crystal & theory & shear modulus of elasticity [GPa] & Young modulus [GPa] \\
\hline
barite-type BaBeF$_4$ & r2SCAN meta-GGA & 19 & 52 \\